Simulation summary

When As substituting for P (site 2 of 3) in a sheet of SiP (1 in 18) is calculated with PBE, the substitution energy is 0.18 eV.
When an O(N) center in Ti₃CN₂ (P3̄m1, #164) (substituted fraction x = 1/8) is calculated with PBE, the substitution energy is -1.69 eV.
When a S(As) center (site 6 of 7) in Al₄In₄As₇Sb (Pm, #6) (substituted fraction x = 1/14) is calculated with LDA (remark: doubtful: it includes the strain energy of another functional's geometry), the substitution energy is -0.27 eV.
We ran LDA on a C(N) center (next to 1 Ga and 5 Sc) in Ga₂InSc₃N₆ (Cm, #8) (substituted fraction x = 1/12) (remark: doubtful: it includes the strain energy of another functional's geometry) and found that its substitution energy is 4.39 eV.
We ran LDA on a Mn(Sc) center (site 1 of 2) in AlInSc₂N₄ (P2/m, #10) (1 in every 8, with -0.5% equibiaxial strain parallel to (001) in the ordered crystal's frame) and found that its substitution energy is 4.03 eV.
When B substituting for Ga in GaAl3 (C2/m) (1 in 9) is calculated with PET-OMat-S (machine-learned potential), the substitution energy is 1.75 eV.
We ran PBE on a W(Hf) center in Zr₃HfC₃N (R3m, #160) (substituted fraction x = 1/4) (remark: doubtful: it includes the strain energy of another functional's geometry) and found that its substitution energy is 3.13 eV.
We ran PBEsol on a F(O) center in Y₂CO (R3̄m, #166) (substituted fraction x = 1/7) and found that its substitution energy is 0.34 eV.
We ran PET-OMat-S (machine-learned potential) on Sn substituting for Sb (site 3 of 6) in Ga7AsSb6 (Cm) (1 in 18) and found that its substitution energy is 0.56 eV.
When a Hf(Zr) center in K2NiF4-type ZrBa₂O₄ (substituted fraction x = 1/5) is calculated with MACE-MPA-0 (machine-learned potential), the substitution energy is -0.74 eV.
When Al substituting for Si in Si4GeC3 (P-43m) (1 in 16) is calculated with LDA (remark: doubtful: it includes the strain energy of another functional's geometry), the substitution energy is 0.44 eV.
When Sb substituting for Si (site 2 of 2) in SiGe (I212121) (1 in 16) is calculated with PBEsol, the substitution energy is 0.86 eV.